Calculated properties

With r²SCAN+rVV10, we obtain for Ba2CuS3 [Immm] a small-sphere absorption in water over the 400–700 nm range of 5.8 μm²/μm³ and a small-sphere absorption in water over the 700–1350 nm range of 11 μm²/μm³. With r²SCAN, we obtain for PtAg₆ [R3̄m, No. 166] a small-sphere absorption in water over the 400–700 nm range of 29 μm²/μm³ and a small-sphere absorption in water over the 700–1350 nm range of 2.7 μm²/μm³. Calculations on Au₄In₃Ga₄ [Immm, No. 71] with r²SCAN yield a small-sphere absorption in water over the 400–700 nm range of 9.0 μm²/μm³ and a small-sphere absorption in water over the 700–1350 nm range of 2.0 μm²/μm³. Calculations on LaAgSi2 [P21/m] with r²SCAN yield a small-sphere absorption in water over the 400–700 nm range of 14 μm²/μm³ and a small-sphere absorption in water over the 700–1350 nm range of 4.5 μm²/μm³.